| Formula | System | Theory | Remark | Reaction energy of the ligand uptake step [eV] |
|---|---|---|---|---|
| α-AlF3(01-12), six-coordinated site | reaction Al(CH3)* + F* + Al(CH3)3(g) → Al(CH3)2* + AlF(CH3)2(g) at a top Al atom (originally bonded to 6 F), 1.92 nm² cell | RPBE//r2SCAN+rVV10 | not checked against measurements | 0.79 |